Compound, Symmetry, Case, Method, Remark, Substitution energy [eV]
WMoSSe3, P3m1, "In substituting for Mo, 1 in 4", LDA, doubtful: it includes the strain energy of another functional's geometry, 4.93
ordered Ga0.5Al0.5P, "P3m1, no. 156", "Hg_Al (site 2 of 3), 1/9 substitution", MACE-MPA-0 (machine-learned potential), -, 1.80
CuAu-I-type GaAs0.5Sb0.5, -, "Se_Sb, 1/8 substitution", PBE, doubtful, -0.33
WVSe2Te2, P-6m2, "Sb substituting for Te, 1 in 8", MACE-MPA-0 (machine-learned potential), doubtful: it includes the strain energy of another functional's geometry, 0.58